First-principles data

tetragonal Cs3VOF5 (I4mm, #107) | r2SCAN+U shifted to the HSE06 gap | direct absorption onset at α = 1 μm⁻¹: 6.52 eV | calculated optical absorption onset relative to Eg: 2.39 eV | direct absorption onset at α = 10 μm⁻¹: 6.58 eV | α at 589 nm (direct transitions only): 0.00 per μm | ideal PCE at 0.5 μm absorber thickness (direct transitions only): 0.0 %